- hexagonal BaFeO3, S substituting for O (site 2 of 2), sublattice concentration 1/18: r2SCAN+rVV10 DOS within ~0.4 eV of EF 0.247 states/eV per atom, spin polarisation near the Fermi level -83.51 %, net spin magnetisation per cell 20 μ_B, largest local magnetic moment (spin contribution) 3.777 μ_B
- ThTlAuSe3 (thorium thallium gold selenide) (Cmcm): HSE06 calculated band gap 2.08 eV
- iridium tetrafluoride (Fdd2): r2SCAN volume per atom 12.8 Å³/atom
- Sc4FeTe (scandium iron telluride) (C2/c): PBEsol DOS within ~0.4 eV of EF 0.944 states/eV per atom, modulus of rigidity (Hill average) 22.67 GPa, VRH-averaged elastic modulus E 60.15 GPa, Hill-averaged Poisson ratio 0.327, speed of sound (longitudinal, polycrystalline) 4.311 km s⁻¹, polycrystalline shear wave velocity 2.187 km s⁻¹